Calculated properties

compound; case; theory; remark; reaction energy per HF taken up by the bare film (negative if exothermic) [eV]
substrate-free HfO2 film with a thickness of 6 cation layers, cut parallel to the (010) plane of the polar Pca21 crystal; c-axis polarization, 2 HF added to each side of the slab, in-plane cell area 26 Å²; r2SCAN+rVV10; "not checked against measurements; the bare film is only metastable"; -2.630
substrate-free ZrO2 film 8 cation layers thick, cut parallel to the (112) plane of the tetragonal P42/nmc crystal; planes indexed using lattice constants 3.6, 3.6, 5.2 Å, after adsorption of 1 HF on each face of the 37 Å² cell; one-shot HSE06 on r2SCAN+rVV10 orbitals and geometries; "not checked against measurements; the bare film is only metastable; it may have no barrier to the lower form; only metastable"; -2.705
substrate-free Hf0.5Zr0.5O2 film with a thickness of 8 cation layers, cut parallel to the (011) plane of the polar Pca21 crystal; P_s along c, interleaved Hf and Zr atomic layers, double-sided HF adsorption, 3 per side per 37 Å² cell; LDA on r2SCAN+rVV10 geometries; "not checked against measurements; includes the effect of the field from its faces' net charge; the bare film is only metastable"; -2.189